Q: What does r2SCAN give for an O atom (bonded to 1 In, 2 Ga and 1 Zn; 3.01 Å from the defect) at interstitial H (charge +1; as a hydroxyl; nearest metals Ga at 2.4 Å, Ga at 2.7 Å, Zn at 2.7 Å, Ga at 2.8 Å and Ga at 3.2 Å) in amorphous form of InGaZnO4 (remark: such values missed their lab check; a learned potential made the glass; includes a lasting rearrangement of the glass)?
A: The ¹⁷O C_Q is -2.81 MHz and the asymmetry parameter of the nuclear quadrupole interaction is 0.58.